Computed values

formula  system  functional  remark  e$_{33}$ [C m⁻²]  e$_{31}$ [C m⁻²]  e$_{32}$ [C m⁻²]  e$_{15}$ [C m⁻²]  e$_{24}$ [C m⁻²]
Pca2₁ ZrO$_2$ with 25% Sn on the cation sites  0 GPa, Zr$_{24}$Sn$_8$O$_{64}$ quasirandom supercell, single configuration, single domain, 1-axis on the long axis, 3-axis on the polarization vector as defined from cubic fluorite  r2SCAN+rVV10  not checked against measurements  -3.11  -4.70  -2.86  -0.68  0.31